Calculated properties

| formula | symmetry | case | method | result |
|---|---|---|---|---|
| Ca$_{2}$La$_{4}$Sn$_{2}$PN | I4/mmm | - | WC | density of states N(E) averaged over approximately E$_{F}$ ± 0.2 eV 0.549 states/eV per atom |
| Ga$_{4}$Al$_{3}$N$_{5}$P$_{2}$ | Cm | - | HISS | computed E$_{g}$ 0.76 eV |
| Hf$_{2}$Ti$_{3}$Ir | R$\bar{3}$m | - | PBEsol | density of states N(E) averaged over approximately E$_{F}$ ± 0.2 eV 1.209 states/eV per atom; Hill shear modulus 58.58 GPa; Young's modulus E in the Hill approximation 155.7 GPa; second-order elastic constant C$_{11}$ 220.1 GPa; second-order elastic constant C$_{12}$ 100.9 GPa; second-order elastic constant C$_{13}$ 116.3 GPa |
| BaSr2Zn | I4/mmm | - | r2SCAN | lowest ω$_{opt}$(Γ) (< 0 if imaginary) 47.14 cm-1 |
| MgZn$_{5}$ | P$\bar{6}$m2 | in the MgAl$_{5}$ lattice | PBEsol | ρλ product along [001] 6.826 10⁻¹⁶ Ω m² |
| InTaO$_{4}$ | Cmmm | sheared by +4.5% between the [010] and [100] axes | LDA | computed smallest direct gap 2.446 eV |
| LuZrTaO$_{6}$ | P4$_{2}$nm | - | PBEsol | computed smallest direct gap 3.480 eV |
| Pb5SSeTe3 | R3m | - | PBEsol | directionally averaged hole effective mass (harmonic mean) 0.567 m0 |